{"compound": "W", "space_group": "Im-3m", "system": "P trapped at a vacancy, P next to 14 W", "method": "r2SCAN", "d_min(P-W) [Å]": 2.74, "P–vacancy distance (vacancy on the nearest ideal W site) [Å]": 0.00}